DFT results

| Crystal | Case | Method | Remark | Result |
|---|---|---|---|---|
| Ru(Me-amd)2(CO)2 adsorbed on Ru(0001) | Me-amd: N,N'-dimethylacetamidinate | optB88-vdW//rev-vdW-DF2 | the same calculation in rev-vdW-DF2 missed its lab check | Ead (negative = bound) -4.61 eV; formation energy (reference states: Ru(s), CH₄(g), NH₃(g), H₂O(g), H₂(g)) 8.07 eV |
| MeOH adsorbed on AlN(10-10), with one F on each top Al and one H on each top N | molecular adsorption, coverage 1.08 nm⁻² | r2SCAN+rVV10 | not checked against measurements | energy of adsorption, negative when adsorption is favorable -0.79 eV |
| EtSH adsorbed on hydroxylated α-Al2O3(1-102), with 4.1 terminal OH and 4.1 bridging OH per nm² | molecular adsorption, coverage 0.82 nm⁻² | RPBE-D3//r2SCAN+rVV10 | not checked against measurements; at best metastable, as a reacted form is lower in r2SCAN+rVV10 | energy of adsorption, negative when adsorption is favorable -1.05 eV |
| HNEt2 adsorbed on Ir(111), with a quarter layer of O in fcc hollows (2×2) | molecular adsorption, coverage 0.98 nm⁻² | r2SCAN+rVV10 in VASP | not checked against measurements | energy of adsorption, negative when adsorption is favorable -1.81 eV |
| O2 adsorbed on Rh(211) precovered with 2.8 CH2CHCH2 per nm² | 1.07 nm² cell | rev-vdW-DF2 | this method missed its lab check on clean surfaces | Ead (negative = bound) -1.93 eV |
| GeH4 adsorbed on bare monoclinic HfO2(001) | coverage 0.95 per nm², intact | r2SCAN+rVV10 | not checked against measurements; the surface is metastable, as it has a lower form; at best metastable, as a reacted form is lower in r2SCAN+rVV10 | energy of adsorption, negative when adsorption is favorable -0.55 eV |
| Al(Me-amd)(CH3)2 adsorbed on Al-terminated NiAl(100) | Me-amd: N,N'-dimethylacetamidinate | rev-vdW-DF2 | this method missed its lab check; some starts fell apart, so it may be short-lived | Ead (negative = bound) -3.07 eV; E_form using solid Al and CH₄, NH₃ and H₂ gases as references 1.52 eV |
| Pt(CH3)2(cod) adsorbed on Pt(111) | cod: 1,5-cyclooctadiene | rev-vdW-DF2 | this method missed its lab check | Ead (negative = bound) -2.10 eV; E_form (ref. Pt(s), CH₄(g), H₂(g)) 7.82 eV |
| CH₃ on Si-terminated CoSi₂(111) with 3.6 preadsorbed CO per nm² | in-plane cell area 1.12 nm² | RPBE//rev-vdW-DF2 | the same calculation in rev-vdW-DF2 missed its lab check on clean surfaces | Ead (negative = bound) -1.92 eV; change in E_ads with respect to the pristine surface (positive = less strongly bound) -0.02 eV |
| AlI₃* on Al/Rh-terminated RhAl(110) precovered with 3.0 PF₃/nm² | in-plane cell area 1.01 nm² | RPBE//rev-vdW-DF2 | the same calculation in rev-vdW-DF2 missed its lab check on clean surfaces; a bond is so stretched that an adsorbate may be little more than its pieces; an adsorbed state may be short-lived; it may split as it lands | Ead (negative = bound) -0.53 eV; change in E_ads with respect to the pristine surface (positive = less strongly bound) 1.05 eV |
| CH₃ adsorbate on Mo(321) precovered with acetylacetonate (acac) at an areal density of 1.8 nm⁻² | 1.67 nm² cell, acac: acetylacetonate | rev-vdW-DF2 | this method missed its lab check on clean surfaces; the layer has a lower arrangement that the search missed | Ead (negative = bound) -2.80 eV |
| adsorbed WOF₃ on tetragonal WSi₂(112) (Si termination, 12.9 O/nm² preadsorbed) | in-plane cell area 1.24 nm² | optB88-vdW//rev-vdW-DF2 | the same calculation in rev-vdW-DF2 missed its lab check on clean surfaces; the surface itself rearranges; the layer rearranges into a higher form than its reference, and a lower one may exist; may include a further rebuilding of the surface | Ead (negative = bound) -1.78 eV |
| SiMe3Cl adsorbed on hydroxylated MgO(111), with 13.1 bridging OH per nm² | coverage 1.09 per nm², intact | ωB97M-V//r2SCAN+rVV10 | not checked against measurements | energy of adsorption, negative when adsorption is favorable -0.50 eV |
| CH₃ adsorbed on the Al/Sc-terminated (111) surface of Al₃Sc precovered with 2.5 Me-amd per nm² | 2.03 nm² cell, Me-amd: N,N'-dimethylacetamidinate | RPBE//rev-vdW-DF2 | the same calculation in rev-vdW-DF2 missed its lab check on clean surfaces | Ead (negative = bound) -1.32 eV |
| adsorbed NiCl₂ on the Ni-terminated δ-phase Ni₂Si(100) slab (lattice parameters b < a < c) with a preadsorbed CH₃ coverage of 7.6 nm⁻² | in-plane cell area 1.05 nm² | RPBE//rev-vdW-DF2 | the same calculation in rev-vdW-DF2 missed its lab check on clean surfaces; the search may have missed a lower arrangement of the layer | Ead (negative = bound) 0.45 eV; change in E_ads with respect to the pristine surface (positive = less strongly bound) 3.20 eV |
| adsorbed SiCl₄ on tetragonal MoSi₂(112) (Si termination, 19.4 Mo/nm² preadsorbed) | in-plane cell area 1.24 nm² | RPBE//rev-vdW-DF2 | the same calculation in rev-vdW-DF2 missed its lab check on clean surfaces; an adsorbed state may be short-lived; it may split as it lands | Ead (negative = bound) -0.01 eV |